amorphous indium gallium zinc oxide with an atomic ratio of In:Ga:Zn = 1:4:1, O atom (neighbours Ga at 1.82 Å (which has 4 O), Ga at 1.87 Å (4 O), Ga at 2.19 Å (5 O); 2.62 Å from the defect) at an O vacancy (charge +2; the missing O was bonded to 2 Ga and 1 Zn; nearest metals Ga at 1.6 Å, Ga at 2.4 Å, Zn at 2.7 Å, Ga at 3.0 Å and Ga at 3.5 Å)
functional: LAK with a full core hole on r²SCAN geometries
remark: such values missed their lab check; a learned potential made the glass; includes a lasting rearrangement of the glass
shift of the onset of the O K-edge absorption (relative to the same atom without the defect): 0.22 eV
shift of the centroid of the O K-edge absorption (relative to the same atom without the defect): 0.13 eV

amorphous In-Ga-Zn oxide (In:Ga:Zn = 2:3:1), O atom (of a hydroxyl; neighbours In at 2.23 Å (which has 6 O), In at 2.26 Å (5 O), In at 2.40 Å (6 O); H at 0.984 Å; 0.98 Å from the defect) at interstitial H (charge +1; as a hydroxyl; nearest metals Ga at 2.5 Å, In at 2.6 Å, In at 2.6 Å, In at 2.8 Å and Zn at 3.2 Å)
functional: r²SCAN with a full core hole
remark: such values missed their lab check; a learned potential made the glass; includes a lasting rearrangement of the glass
shift of the onset of the O K-edge absorption (relative to the same atom without the defect): 2.45 eV
shift of the centroid of the O K-edge absorption (relative to the same atom without the defect): 0.54 eV